[DFT-PBEsol] Ru3Ni2 (Cmmm): Debye temperature from elastic constants = 492.6 K
[PET-MAD-S 1.6 (machine-learned potential)] Al5P4Sb (Imm2): Debye temperature from elastic constants = 450.7 K
[BEEF-vdW] Mg2ScSn (No. 123): Debye temperature from elastic constants = 376.5 K
[DFT-PBEsol] K3InNb2O8 (No. 164): Debye temperature from elastic constants = 330.5 K
[DFT (LDA)] CdScS2 (R-3m): Debye temperature from elastic constants = 318.3 K
[DFT-PBEsol] SrNbP2O8 (No. 12): Debye temperature from elastic constants = 440.6 K
[DFT-PBEsol] CsK2I3 (No. 164): Debye temperature from elastic constants = 114.9 K
[DFT-PBEsol] ordered Hf0.5Ti0.5O2 (No. 31): Debye temperature from elastic constants = 493.7 K
[PET-OMat-S (machine-learned potential)] V2GaC (No. 166): Debye temperature from elastic constants = 511.3 K
[PET-MAD-S 1.6 (machine-learned potential)] Zr3Ge3Ta2C2 (No. 69): Debye temperature from elastic constants = 329.1 K
[DFT-PBEsol] RbKAlF5 (Pmmm): Debye temperature from elastic constants = 294.2 K
[DFT-PBEsol] Lu2AgP2O (No. 12): Debye temperature from elastic constants = 277.6 K